Simulation summary

Within LDA, Mn incorporated on the Mg sublattice (MnMg) in Mg3 N2 [Ia-3, no. 206] (site fraction 1/24) (remark: doubtful: it includes the strain energy of another functional's geometry) is found to have a substitution energy of 2.37 eV.
Al incorporated on the As sublattice (AlAs) in As1 Pd5 Sc1 [P4/mmm, no. 123] (site fraction 1/4) was studied in r2SCAN+rVV10+SOC, where its substitution energy equals -0.74 eV.
Within SevenNet-0 (machine-learned potential), Sc substituting for Ta (site 2 of 3) in ZrTaC2 [P3m1] (1 in 9) is found to have a substitution energy of -0.50 eV.
Ge incorporated on the Sn sublattice (GeSn) (site 1 of 7) in Co2 Sn13 [P-1, no. 2] (site fraction 1/26) was studied in PBEsol, where its substitution energy equals 0.03 eV.